OH-terminated α-cristobalite SiO₂(101) with 4.9 OH nm⁻² as single silanols, reaction O-SiCl3* + N2H4 → O-SiCl2(NHNH2)* + HCl (co-reactant's ligand exchange; following O-H* + SiCl4 → O-SiCl3* + HCl; the grafted Si is bonded to one O of the surface), 1.63 nm² cell by rev-vdW-DF2//r2SCAN+rVV10 (remark: not checked against measurements) -> binding energy of the reactant to the surface (negative if bound) -0.97 eV, reaction energy from separated reactants to separated products 0.02 eV, reaction energy at the best site found, after byproduct desorption and relative to the separated reactants -0.18 eV, reaction energy from isolated reactants to adsorbed products (before desorption) -0.43 eV, energy required to desorb the gaseous product 0.44 eV